DFT results

Crystal  Space group  System  Functional  Remark  Result
rutile (titanium(IV) oxide)  -  (H_i–Ga_Ti) defect complex, charge -1, spin 1/2, about C1 symmetry, nucleus: Ti with 6 O at 1.86 to 2.05 Å, 2.88 Å from the atom with the most spin  PBEsol on HSE06 geometries  not checked against measurements  e²qQ/h of ⁴⁷Ti 20.8 MHz
hafnium(IV) oxide (HfO2)  No. 29  (Vac_O–Ti_Hf) defect complex, charge -2, spin 1, on the O site with 4 Hf at a mean 2.18 Å, about C1 symmetry, nucleus: Ti with 6 O at 2.19 to 2.36 Å, part of the defect and with the most spin  DD-PBE0 on HSE06 geometries  not checked against measurements; the electron may be partly the host's own  e²qQ/h of ⁴⁷Ti -27.0 MHz
tetragonal strontium titanium trioxide  No. 140  vanadium substituting for titanium, charge 0, spin 1/2, about C1 symmetry, nucleus: Ti with 6 O at 1.87 to 2.05 Å, 3.87 Å from the atom with the most spin, mean of 2 alike  r2SCAN on HSE06 geometries  not checked against measurements; some of the distortion may be the host's own  e²qQ/h of ⁴⁷Ti 3.79 MHz
cubic diamond (carbon)  -  point defect Ti_C, charge +1, spin 1/2, about C1 symmetry, nucleus: Ti with 12 C at 1.81 to 2.61 Å, part of the defect and with the most spin  r2SCAN on HSE06 geometries  not checked against measurements  e²qQ/h of ⁴⁷Ti 27.6 MHz
aluminium nitride (AlN)  -  (Ti_Al–Li_Al) defect complex, charge -2, spin 1/2, about Cs symmetry, nucleus: Ti with 4 N at 1.86 to 2.16 Å, part of the defect and with the most spin  HSE06  not checked against measurements  e²qQ/h of ⁴⁷Ti 25.9 MHz; quadrupolar asymmetry parameter η_Q 0.85
bixbyite diindium trioxide  No. 206  (Ti_In–Mg_In) defect complex, charge +1, spin 1/2, on the In site with 6 O at a mean 2.18 Å and the In site with 6 O at a mean 2.19 Å, about C1 symmetry, nucleus: Ti with 6 O at 1.93 to 2.06 Å, part of the defect, 1.93 Å from the atom with the most spin  PBEsol on HSE06 geometries  not checked against measurements; a lower, rearranged state exists  e²qQ/h of ⁴⁷Ti -16.0 MHz